- Lu₂GaBiO₆ [#187]: MACE-MPA-0+D3(BJ) (machine-learned potential) (remark: without LO-TO splitting) highest phonon wavenumber at q = 0 (without LO–TO splitting) 719 cm⁻¹